Simulation summary

compound	case	functional	remark	result
GaP (F-43m) with B on 3.12% of the Ga sites (7.7×10²⁰ cm⁻³)	periodic array of neutral dopants, at the undoped r2SCAN lattice, no spin-orbit coupling	r²SCAN	not checked against measurements	energy of the conduction valley at L relative to the band edge (undoped host) 0.184 eV; change on doping in the energy of the conduction valley at L relative to the band edge -0.020 eV; energy of the conduction valley at Γ relative to the band edge (undoped host) 0.486 eV; change on doping in the energy of the conduction valley at Γ relative to the band edge 0.021 eV
C-doped GaSb (F-43m, 5.5×10²⁰ cm⁻³, 3.12% of Sb sites substituted)	periodically repeated neutral impurity, at the pure host's r2SCAN+rVV10 lattice constants, SOC not included	r²SCAN	not checked against measurements	energy of the conduction valley at L relative to the band edge (undoped host) 0.194 eV; energy of the conduction valley at 0.81 of the way from Γ to X relative to the band edge (undoped host) 0.557 eV